Calculated properties

amorphous InGaZnO4 generated with a cooling rate of 270 K/ps, In atom (bonded to 5 O; 3.35 Å from the defect) (the lower in shift of 2 such) at an O vacancy holding one H (charge +1; as H on metal; the missing O was bonded to 1 In and 3 Zn; nearest metals Zn at 1.9 Å, Zn at 2.3 Å, In at 2.6 Å, Zn at 2.9 Å and Ga at 3.2 Å) by r2SCAN (remark: not checked against measurements; a learned potential made the glass; includes a lasting rearrangement of the glass; without the cell's charged background, about 0.2 eV higher per unit of positive charge; with the core hole its sign may differ) → initial-state chemical shift of the In 1s binding energy from its mean in the defect-free film -0.27 eV, In 1s binding energy shift in the initial-state approximation, relative to the same atom without the defect -0.16 eV
amorphous In-Ga oxide (In:Ga = 3:1), In atom (bonded to 6 O; 3.60 Å from the defect) at an O vacancy (charge +2; the missing O was bonded to 3 In; nearest metals In at 2.2 Å, In at 2.3 Å, In at 2.3 Å, In at 3.6 Å and In at 3.6 Å) by r2SCAN (remark: not checked against measurements; a learned potential made the glass; without the cell's charged background, about 0.2 eV higher per unit of positive charge; with the core hole its sign may differ) → initial-state chemical shift of the In 1s binding energy from its mean in the defect-free film -0.06 eV, In 1s binding energy shift in the initial-state approximation, relative to the same atom without the defect 0.07 eV
amorphous indium gallium zinc oxide with an atomic ratio of In:Ga:Zn = 2:1:1, In atom (bonded to 6 O; to 5 O without the defect; 3.68 Å from the defect) at interstitial H (charge -1; as H on metal; nearest metals Ga at 1.6 Å, Zn at 2.4 Å, In at 2.7 Å, In at 3.3 Å and In at 3.3 Å) by r2SCAN (remark: not checked against measurements; a learned potential made the glass; usually not the lowest form at this charge; without the cell's charged background, about 0.2 eV higher per unit of positive charge; with the core hole its sign may differ) → initial-state chemical shift of the In 1s binding energy from its mean in the defect-free film -0.27 eV, In 1s binding energy shift in the initial-state approximation, relative to the same atom without the defect -0.48 eV
amorphous-phase In2O3, In atom (bonded to 5 O; 3.81 Å from the defect) at an O vacancy (charge +2; the missing O was bonded to 3 In; nearest metals In at 2.2 Å, In at 2.4 Å, In at 2.6 Å, In at 3.2 Å and In at 3.6 Å) by r2SCAN (remark: not checked against measurements; a learned potential made the glass; without the cell's charged background, about 0.2 eV higher per unit of positive charge; with the core hole its sign may differ) → initial-state chemical shift of the In 1s binding energy from its mean in the defect-free film 0.03 eV, In 1s binding energy shift in the initial-state approximation, relative to the same atom without the defect 0.03 eV
amorphous indium gallium zinc oxide with an atomic ratio of In:Ga:Zn = 5:1:3, In atom (bonded to 5 O; 3.27 Å from the defect) at interstitial H (charge -1; as H on metal; nearest metals Zn at 1.7 Å, In at 1.7 Å, Zn at 2.5 Å, In at 3.1 Å and In at 3.3 Å) by r2SCAN (remark: not checked against measurements; a learned potential made the glass; usually not the lowest form at this charge; without the cell's charged background, about 0.2 eV higher per unit of positive charge; with the core hole its sign may differ) → initial-state chemical shift of the In 1s binding energy from its mean in the defect-free film -0.43 eV, In 1s binding energy shift in the initial-state approximation, relative to the same atom without the defect -0.20 eV
amorphous indium gallium zinc oxide with an atomic ratio of In:Ga:Zn = 3:1:2, In atom (neighbours O at 2.05, 2.06, 2.19, 2.30 and 2.32 Å; nearest metal Zn at 2.94 Å), pristine, quenched model 1 by r2SCAN (remark: not checked against measurements; a learned potential made the glass) → initial-state chemical shift of the In 1s binding energy from its mean in the defect-free film 0.31 eV
amorphous InZnO_x (In/Zn = 1/5), In atom (bonded to 6 O; to 5 O without the defect; 2.90 Å from the defect) at interstitial H (charge +1; as a hydroxyl; nearest metals Zn at 2.4 Å, In at 2.8 Å, Zn at 2.8 Å, Zn at 2.8 Å and In at 2.9 Å) by r2SCAN (remark: not checked against measurements; a learned potential made the glass; includes a lasting rearrangement of the glass; without the cell's charged background, about 0.2 eV higher per unit of positive charge; with the core hole its sign may differ) → initial-state chemical shift of the In 1s binding energy from its mean in the defect-free film 0.20 eV, In 1s binding energy shift in the initial-state approximation, relative to the same atom without the defect 0.06 eV
amorphous indium gallium zinc oxide with an atomic ratio of In:Ga:Zn = 3:1:1, In atom (bonded to 6 O; 2.61 Å from the defect) at interstitial H (charge -1; as a hydroxyl; nearest metals In at 2.5 Å, In at 2.6 Å, In at 2.7 Å, Zn at 2.8 Å and In at 2.8 Å) by r2SCAN (remark: not checked against measurements; a learned potential made the glass; metals trap two of the electrons, and in HSE06 such forms are almost never as stable as charge +1; includes a lasting rearrangement of the glass; without the cell's charged background, about 0.2 eV higher per unit of positive charge; with the core hole its sign may differ) → initial-state chemical shift of the In 1s binding energy from its mean in the defect-free film -0.20 eV, In 1s binding energy shift in the initial-state approximation, relative to the same atom without the defect 0.22 eV